Computed values

Crystal & System & Functional & Remark & Initial-state contribution to the Zn 1s binding energy shift from the average over Zn atoms in the defect-free film [eV] & Zn 1s BE shift (initial state only, same atom, defective minus pristine) [eV] \\
\hline
amorphous InGaZnO4 & Zn atom (bonded to 4 O; 2.80 Å from the defect) at an O vacancy holding one H (charge +1; as H on metal; the missing O was bonded to 1 In and 3 Zn; nearest metals Zn at 1.9 Å, Zn at 2.0 Å, In at 2.0 Å, Zn at 2.8 Å and Zn at 3.3 Å) & DFT-r2SCAN & not checked against measurements; a learned potential made the glass; includes a lasting rearrangement of the glass; without the cell's charged background, about 0.2 eV higher per unit of positive charge; with the core hole its sign may differ & 0.13 & 0.02 \\